## reaction Ni(dmap)* → Ni* + dmap* on Al/Ni-terminated NiAl(110), dmap: 1-dimethylamino-2-propoxide
rev-vdW-DF2 results
remark: this method missed its lab check
E_TS − E_IS, with the adsorbed reactant as initial state: 0.83 eV

## reaction Co(Me-amd)* → Co(CH3NC(CH3)NCH2)* + H* on Co/Si-terminated CoSi(100), Me-amd: N,N'-dimethylacetamidinate
r2SCAN+rVV10//rev-vdW-DF2 results
remark: the same calculation in rev-vdW-DF2 missed its lab check; the energy of spin polarization is rev-vdW-DF2's; the barrier may be too low, as DFT didn't follow the whole path; the slab's lower magnetic state isn't used; the top lies below the separated reactants or products
E_TS − E_IS, with the adsorbed reactant as initial state: 0.09 eV